Calculated properties

[rev-vdW-DF2] bond scission of adsorbed RhH(CO)4 that gives Rh(CO)4* and H* on rhodium (111) (remark: this method missed its lab check; a bond is so stretched that an adsorbate may be little more than its pieces; it probably has a faster way to split): energy barrier for the surface reaction from the adsorbed initial state = 0.04 eV
[r2SCAN ΔSCF] amorphous Ga-Zn-O with Ga:Zn = 1:5, Zn atom (with a share of the trapped electrons; neighbours O at 2.03, 2.04 and 2.08 Å; nearest metal Ga at 2.48 Å; 2.61 Å from the defect) at interstitial H (charge -1; as a hydroxyl; nearest metals Zn at 2.4 Å, Zn at 2.5 Å, Zn at 2.5 Å, Zn at 2.6 Å and Ga at 2.8 Å) (remark: not checked against measurements; a learned potential made the glass; metals trap two of the electrons, and in HSE06 such forms are almost never as stable as charge +1; includes a lasting rearrangement of the glass; without the cell's charged background, about 0.2 eV higher per unit of positive charge): Zn 2p chemical shift in binding energy, referenced to the average of all Zn sites in the defect-free film = 0.21 eV
[r2SCAN (VASP)] CdSe (P63mc, no. 186), Sb substituting for Se at the I2 intrinsic stacking fault on (0001), net charge -1, measured from its energy in the bulk on whichever side of the polar fault is lower in energy (remark: not checked against measurements; uncertain by about 0.01 eV from the potential step across the fault): site energy E_site in cubic (ABC) stacking at a distance of 0.4 Å from the central plane of the fault in the anion-face direction = 0.004 eV, E_site at d = 3.1 Å from the fault center (cation-face side, cubic layer) = -0.007 eV, relative energy of the site in a hexagonally stacked layer 4.0 Å from the fault centre towards the anion-terminated face = 0.036 eV, relative energy of the site in a hexagonally stacked layer 11.1 Å from the fault centre towards the anion-terminated face = 0.052 eV
[PBE0-D3(BJ)//ωB97X-D3(BJ)] gas-phase ligand-exchange reaction HfI4 + GeH4 → HfHI3 + GeH3I (remark: not checked against measurements): enthalpy of reaction at 298 K = 115.6 kJ mol⁻¹
[harmonic transition-state theory on optB88-vdW//rev-vdW-DF2] SiC(ads) → C(ads) + Si(ads) on CoAl(110) with Al/Co termination (remark: the same calculation in rev-vdW-DF2 missed its lab check on barriers): common logarithm of the rate constant of the back reaction in s⁻¹ per site, at 300 °C and unit coverages = 3.4
[DFT-HSE06] Ge_Zn with added H near the a-HfO2/a-InGaZn4O7 interface, at a depth of 1.7 Å in amorphous InGaZn4O7 from interface 1 (remark: one site in one model; shallow levels aren't counted): Fermi-level-independent charge state in the band gap of amorphous InGaZn4O7 = 3 e
[r2SCAN+rVV10] Ru(0001)/w-Al0.67Sc0.33N(0001)/Ru(0001) junction in short circuit, 8 cation planes thick, ordered alloy with zigzag chains of the rarer cation, hcp Ru strained to fit the film, abrupt single-domain model, polarized from bottom to top, with one N moved from the film's outermost layer into the electrode at the bottom interface, one per 83 Å², neutral cell, planes counted from the interface that the polarization points away from (remark: not checked against measurements): out-of-plane polar cation–anion displacement δz in cation plane 7 = 0.50 Å, out-of-plane polar cation–anion displacement δz in cation plane 8 = 0.55 Å
[HISS] O vacancy near the interface of HfO2/SiO2 on Si(001) (model 2), interface 3 (2nd SiO2/HfO2) + 1.1 Å into a-HfO2, site bonded to 2 Hf plus 1 Si (remark: one site in one model; one charge is only metastable; includes a wider rearrangement of the stack; not converged with the cell's size; a lower structure may be missing; the same calculation in HSE06 missed its lab check): trap energy ET − EV for the +2/+1 transition, referenced to the Si valence band = 1.80 eV
[DFT-r2SCAN] amorphous In-Ga-O with In:Ga = 1:1, In atom (bonded to 6 O; to 5 O without the defect; 3.83 Å from the defect) at an O vacancy holding two H (charge 0; as two H on metals; the missing O was bonded to 2 In and 2 Ga; nearest metals Ga at 2.2 Å, Ga at 2.2 Å, In at 2.3 Å, In at 2.8 Å and In at 3.4 Å) (remark: not checked against measurements; a learned potential made the glass; with the core hole its sign may differ): initial-state In 1s core-level shift (CLS) from the mean In binding energy in the defect-free film = -0.14 eV, In 1s BE shift (initial state only, same atom, defective minus pristine) = -0.04 eV
[PBEsol on rescaled r2SCAN geometries] NiSi (Pnma, no. 62), freestanding 1.11 nm thick membrane with (001) surface orientation, made, 16-atomic-layer slab, both surfaces Si-terminated, unrelaxed spacing of 0.59 Å to the subsurface Ni layer, ordered H adlayer (5.9 atoms/nm²) on the top surface, T = 300 K, transport along [100] (remark: not checked against measurements): ballistic conductance per unit width at E − EF = -0.2 eV = 5.19 G₀/nm, ballistic conductance per unit width at E − EF = -0.1 eV = 5.02 G₀/nm, ballistic conductance per unit width at E − EF = +0.1 eV = 6.17 G₀/nm, ballistic conductance per unit width at E − EF = +0.2 eV = 6.27 G₀/nm
[DFT-HSE06] zinc-blende GaP (F-43m, no. 216), hafnium incorporated on the gallium sublattice, charge 0, spin 1/2, about D2 symmetry, nucleus: Ga with 4 P at 2.35 to 2.36 Å, 7.74 Å from the atom with the most spin, mean of 4 alike: spin density integrated over the atom's Voronoi cell = 0.002 electrons
[DFT-r2SCAN] InAlP2 (P-4m2) containing 1.4×10²¹ Zn atoms/cm³ in place of 12.5% of the In atoms, ordered alloy, periodic dopants in charge state q = 0, undoped lattice parameters from r2SCAN, w/o SOC (remark: the same calculation in HSE06 missed its lab check): hole optical effective mass along c from the rigid bands of the pristine host at equal carrier density = 0.723 m_0, rigid-band in-plane (⊥ c) optical effective mass of the undoped host at the same hole density = 0.680 m_0
[DFT-PBEsol] clean Mo(110), band of the symmetric C-H stretch of CH3 bonded to C (2 modes per cell) at the reacting site after the step SiH3(NiPr2) → SiH3* + NiPr2*, lateral cell size 1.1 nm² (remark: such values missed their lab check in r2SCAN+rVV10; the product may have lower forms): ω_harm (intensity-weighted mean) = 2943 cm^-1
[DFT-HSE06] amorphous oxide with a metal composition of In:Ga:Zn = 1:2:1, O vacancy (charge +1; the missing O was bonded to 2 Ga and 1 Zn; nearest metals Ga at 1.9 Å, Zn at 1.9 Å, Ga at 1.9 Å, Ga at 3.1 Å and Ga at 3.3 Å) (remark: not checked against measurements; a learned potential made the glass; the structure isn't a minimum in HSE06): Eq − ½(E_(q−1) + E_(q+1)) (> 0: charge state q never stable) = 2.28 eV
[DD-r2SCAN] α-Al2O3, scandium incorporated on the aluminum sublattice, global-minimum configuration found for each charge state (remark: not checked against measurements): charge-state transition level (0/−1) referenced to the VBM = 8.78 eV, pressure coefficient of the (0/-1) charge transition level with respect to the valence band edge = 18 meV/GPa, linear pressure coefficient of E_CBM − ε(0/-1) = 32 meV/GPa
[ωB97M-V//ωB97X-D3(BJ)] polar dissociation of gaseous MgH(NiPr2) under electron impact (negative ion: MgH⁻, positive ion: rearranged NiPr2⁺) (remark: not checked against measurements): 0 K thermochemical threshold energy = 6.90 eV
[rev-vdW-DF2] Si(110) covered with hydrogen except at the reacting site, band of the Ge-Si stretch of SiH bonded to two Cl and Ge (one mode per cell) at the reacting site after the step SiHCl3(g) → SiHCl2* + Cl* (at two bonded surface atoms (bare Ge and bare Ge)), lateral cell size 1.3 nm² (remark: not checked against measurements; the product may have lower forms): integrated IR absorption intensity per cell, polarised along the surface normal = 0.0 km/mol
[HSE06 on r2SCAN geometries] amorphous In-Ga-Zn oxide (In:Ga:Zn = 2:3:1), Zn atom (bonded to 4 O; 3.32 Å from the defect) at an O vacancy (charge +2; the missing O was bonded to 3 In; nearest metals In at 2.2 Å, In at 2.4 Å, In at 2.7 Å, Ga at 2.8 Å and Zn at 3.3 Å) (remark: such values missed their lab check; a learned potential made the glass; the sign means little, as η is near 1): nuclear quadrupole coupling constant C_Q of ⁶⁷Zn = 23.5 MHz
[G0W0@ωB97X-D3(BJ)//ωB97X-D3(BJ)] gaseous ZrOI, name: iodooxozirconium (remark: not checked against measurements): negative of the energy of occupied level 7 relative to vacuum, counted from the highest, degenerate levels grouped = 20.3 eV, negative of the energy of occupied level 8 relative to vacuum, counted from the highest, degenerate levels grouped = 25.9 eV, negative of the energy of occupied level 9 relative to vacuum, counted from the highest, degenerate levels grouped = 36.9 eV, negative of the energy of occupied level 10 relative to vacuum, counted from the highest, degenerate levels grouped = 37.8 eV
[DFT-HSE06] monoclinic HfO2 (P21/c), F on O's site next to Ti on Hf's site, charge -1, spin 1, on the O site with 3 Hf at a mean 2.08 Å, about C1 symmetry, nucleus: Ti with 6 O at 2.13 to 2.34 Å and 1 F at 2.22 Å, part of the defect and with the most spin (remark: transition-metal guests' couplings missed their lab check; the orbital term is left out, and may be large): axial component of the ⁴⁷Ti hyperfine tensor, (A∥ − a_iso)/2 = -3.19 MHz
[r2SCAN with half a core hole] amorphous InGaZnO4 of low density (4.75 g/cm³), O atom (of a hydroxyl; neighbours Ga at 1.81 Å (which has 4 O), Zn at 1.98 Å (4 O); H at 0.966 Å; 0.97 Å from the defect) at interstitial H (charge +1; as a hydroxyl; nearest metals Ga at 2.4 Å, Zn at 2.6 Å, Ga at 3.2 Å, In at 3.2 Å and Ga at 3.4 Å) (remark: such values missed their lab check; a learned potential made the glass; includes a lasting rearrangement of the glass): O K-edge absorption onset shift relative to the same atom without the defect = 2.61 eV, O K-edge XAS centroid shift vs. the same atom in the defect-free structure = 1.44 eV
[r2SCAN-D4/SMD//B3LYP-D4] Si-Si scission of SiH(NH2)2-SiH3 by HF, aqueous phase, Si-rich SiN_x cluster model, microsolvated by 3 extra waters, 1 mol/L etchant, associative route (remark: this method missed its lab check; probably overstates the barrier, as another protonated group would leave first): ΔG‡ at 25 °C (maximum rise in G from the reactants or any prior minimum) = 51.3 kJ mol⁻¹, log10 k (Eyring, per bond, k in s⁻¹, 25 °C, 1 M etchant) = 3.8
[HSE06 on r2SCAN geometries] amorphous In-Zn-O with In:Zn = 1:3, In atom (bonded to 5 O; 3.09 Å from the defect) at interstitial H (charge +1; as a hydroxyl; nearest metals Zn at 2.4 Å, In at 2.5 Å, Zn at 2.5 Å, In at 2.6 Å and Zn at 3.0 Å) (remark: such values missed their lab check, which had only other elements; a learned potential made the glass): ¹¹⁵In nuclear quadrupole coupling constant (C_Q) = -289 MHz
[transition-state theory on PBEsol with r2SCAN+rVV10's prefactor] stepped Au(100) surface with a single Al adatom at a close-packed step (remark: the same calculation in r2SCAN+rVV10 missed its lab check on barriers): per-path rate constant for interlayer hopping down the step at 25 °C = 7.5e-06 s⁻¹, per-path rate constant for interlayer hopping down the step at 100 °C = 0.031 s⁻¹, per-path rate constant for interlayer hopping down the step at 250 °C = 410 s⁻¹, per-path rate constant for interlayer hopping down the step at 400 °C = 80000 s⁻¹